{"formula": "ZrNbO4F", "sg": "P2221", "case": "Ta substituting for Zr, 1 in 4", "xc": "DFT-LDA", "calculated maximum bandgap in the neighbourhood of the Fermi energy [eV]": 2.986, "calculated gap between the highest occupied and lowest unoccupied levels [eV]": 0.000}
{"formula": "orthorhombic MnZr₂Hf₃", "sg": "Cmmm, #65", "case": "(100) surface plane, 4.9 Å slab", "xc": "r2SCAN meta-GGA", "DOS within ~0.2 eV of EF [states/eV per atom]": 1.200}
{"formula": "RbK4F5", "sg": "C2/m", "xc": "r2SCAN meta-GGA", "volume [Å³ per atom]": 19.5}
{"formula": "tetragonal Zn₄AgSr₅", "sg": "P4/mmm, #123", "case": "(101) surface plane, 3.7 Å slab", "xc": "optPBE-vdW", "remark": "doubtful: it includes the strain energy of another functional's geometry", "γ_surf [J m-2]": 0.72}
{"formula": "tetragonal SnZnSb₂", "sg": "I-42d, #122", "case": "Sn-site Nb, on 1 of 8 sublattice sites", "xc": "r2SCAN+D3(BJ)", "total spin magnetic moment of the cell [μB]": 1, "maximum local spin moment [μB]": 0.849}
{"formula": "hexagonal YH3O3", "sg": "P63/m", "case": "(0001) surface, 5.2 Å film", "xc": "HSE06 hybrid DFT", "vertical distance between the film's topmost and bottommost nuclei [Å]": 4.908, "shortest interatomic contact [Å]": 0.960}
{"formula": "HfCoAl2", "case": "(001) film, about 13 Å thick (on the ordered crystal's own axes), with In for the outermost Al", "xc": "HISS", "DOS within ~0.2 eV of EF [states/eV per atom]": 0.230}
{"formula": "monoclinic NbLaBa₂O₆", "sg": "C2/m, #12", "case": "Nb-site Ag, on 1 of 4 sublattice sites", "xc": "HSE06 hybrid DFT", "calculated gap between the highest occupied and lowest unoccupied levels [eV]": 1.931}